HSE06 hybrid DFT predicts that the (11-20) surface of LaRuSbO6 (space group P312) (5.3 Å film) has a calculated VBM–CBM gap of 1.60 eV.

GW (G₀W₀@r²SCAN) predicts that an atomically thin sheet of 1T-vanadium dibromide (4 layers) (remark: not the ground state) has a calculated VBM–CBM gap of 4.06 eV.

mBJ gives Ag$_{2}$SiSeTe$_{2}$ (space group Cmc2$_{1}$) a calculated VBM–CBM gap of 0.97 eV.

DFT (PBEsol) gives In4AlGa3N2As6 (space group Cm) a calculated VBM–CBM gap of 0.00 eV.

HSE06 hybrid DFT predicts that a (0001) film of Ru2IrO6 (about 8 Å thick ({111} on the underlying cubic axes)) has a calculated VBM–CBM gap of 0.00 eV.

HSE06 hybrid DFT predicts that PdAuNiSn$_{2}$ (space group P3m1) has a calculated VBM–CBM gap of 0.00 eV.

HSE06 hybrid DFT predicts that SrPt$_{2}$CuSi$_{2}$(10$\bar{1}$0) surface (space group P$\bar{3}$m1) (14.4 Å film) has a calculated VBM–CBM gap of 0.00 eV.

DFT-LDA gives Na$_{2}$SnI$_{4}$ (space group Cmmm) a calculated VBM–CBM gap of 2.15 eV.

HSE03 gives a (100) slab of NbPt$_{3}$ (about 9 Å thick, with Au for the outermost Pt) a calculated VBM–CBM gap of 0.00 eV.

HISS gives a (100) film of CaMgGa2Al (about 11 Å thick, with In for the outermost Al) a calculated VBM–CBM gap of 0.00 eV.

SG4 gives Li4Ge2S5O (space group Cm) a calculated VBM–CBM gap of 0.59 eV.

r²SCAN0 predicts that IrSbTe (space group Pca2$_{1}$) has a calculated VBM–CBM gap of 2.03 eV.

HSE06 hybrid DFT gives W$_{2}$MoGe$_{2}$Si$_{4}$(110) surface (space group I4mm) (9.1 Å film) a calculated VBM–CBM gap of 0.00 eV.

HSE06 hybrid DFT predicts that Mg$_{2}$CdHgTe$_{4}$(11$\bar{2}$0) surface (space group P3m1) (11.4 Å film) has a calculated VBM–CBM gap of 2.13 eV.

HSE06+D3 predicts that an atomically thin sheet of cadmium diiodide (space group R$\bar{3}$m) (4 layers) has a calculated VBM–CBM gap of 3.37 eV. Experiment gives bulk CdI2 (phase not stated) a band gap of 3.1 eV (bulk).

vdW-DF2 predicts that an atomically thin sheet of Nb$_{4}$GeSe$_{8}$ (space group C2/m) (1 layer) has a calculated VBM–CBM gap of 0.00 eV.